Q: What does HSE give for SrZn3Ga9 (C2/m)?
A: The formation energy is -0.09 eV per atom.

Task: estimate the SevenNet-0+D3(BJ) (machine-learned potential) result for K2SrZn2SeS3 (Cm).
Answer: formation energy -1.32 eV per atom

Q: What does GGA-PBEsol give for ordered La2YSb0.5P1.5 (Amm2)?
A: The formation energy is -1.22 eV per atom.

Task: estimate the r²SCAN result for Na9Ag3Sb4O16 (P2).
Answer: formation energy -1.55 eV per atom

Q: What does GGA-PBEsol give for cubic zirconium vanadate (Pa-3)?
A: The formation energy is -2.73 eV per atom.

Q: What does r²SCAN give for Ba6Au3AsP2 (Immm)?
A: The formation energy is -1.09 eV per atom.

Q: What does HSE give for PtAu (P4/nmm) (remark: doubtful: it includes the strain energy of another functional's geometry)?
A: The formation energy is 0.03 eV per atom.

Task: estimate the r2SCAN+SOC result for Au4Cu2Zn3 (C2/m) (remark: doubtful: it includes the strain energy of another functional's geometry).
Answer: formation energy -0.16 eV per atom